Calculated properties

Task: estimate the GGA-PBEsol result for Sr2Ni2Si5Ge in #38 (at 2 GPa).
Answer: electronic DOS in a window of about ±0.2 eV centered on the Fermi energy 0.299 states/eV per atom

Q: What does HSE give for Sn2SSeTe2 in #156?
A: The electronic DOS in a window of about ±0.2 eV centered on the Fermi energy is 0.203 states/eV per atom.

Task: estimate the HSE result for Ag6Si in C2/m.
Answer: electronic DOS in a window of about ±0.2 eV centered on the Fermi energy 0.212 states/eV per atom

Task: estimate the AM05 result for PbRhCl6 in #166.
Answer: electronic DOS in a window of about ±0.2 eV centered on the Fermi energy 0.519 states/eV per atom

Q: What does HSE give for Rh4GaAlSn2 in Pmmm (on the lattice of Co4GaAlSn2)?
A: The electronic DOS in a window of about ±0.2 eV centered on the Fermi energy is 0.562 states/eV per atom.

Task: estimate the LDA result for HfCuRhIn in #216.
Answer: electronic DOS in a window of about ±0.2 eV centered on the Fermi energy 0.605 states/eV per atom and average Fermi velocity 4.172 10⁵ m/s

Task: estimate the r²SCAN result for ScZr2N3 in #164.
Answer: electronic DOS in a window of about ±0.2 eV centered on the Fermi energy 0.258 states/eV per atom, intraband plasma frequency ωp (isotropic average) 6.661 eV, Drude ħω_p (ab-plane component) 7.194 eV, ħω_p,c 5.440 eV, ρ × λ (directional average) 9.758 10⁻¹⁶ Ω m² and ρλ figure of merit for basal-plane transport 8.425 10⁻¹⁶ Ω m²

Task: estimate the r2SCAN+rVV10 result for RuPtNiAl3 in #99.
Answer: electronic DOS in a window of about ±0.2 eV centered on the Fermi energy 0.275 states/eV per atom, intraband plasma frequency ωp (isotropic average) 5.356 eV, Drude ħω_p (ab-plane component) 6.061 eV, ħω_p,c 3.549 eV, ρ × λ (directional average) 13.11 10⁻¹⁶ Ω m² and ρλ figure of merit for basal-plane transport 10.07 10⁻¹⁶ Ω m²